Compound; Symmetry; Case; Method; Result
As2 Hf1 Mg1; R3m; bismuth substituting for arsenic (BiAs) (site 1 of 2), 1 in 32; DFT (r2SCAN); "lattice constant a 3.852 Å; lattice constant c 19.72 Å; mean distance from the doped site to its 6 nearest neighbours 2.926 Å; change in volume per atom 1.047 %"
corundum-type In2O3; R-3c; P substituting for In, 1 in 16; DFT (r2SCAN); "lattice constant a 5.478 Å; lattice constant c 14.76 Å; mean distance from the doped site to its 6 nearest neighbours 2.273 Å; change in volume per atom 0.283 %"
B2 Cr1 Ta2; P4/mbm; gallium substituting for boron (GaB), 1 in 12; DFT (r2SCAN); "lattice constant a 5.973 Å; lattice constant c 3.255 Å; mean distance from the doped site to its nearest neighbour 2.075 Å; change in volume per atom 2.949 %"
Ir2 Ta1 Zr1; P4/mmm; -; DFT (r2SCAN); "lattice constant a 2.990 Å; lattice constant c 7.526 Å; density 16.21 g/cm³; mean distance to the nearest neighbour 2.778 Å; shortest distance between two atoms 2.723 Å"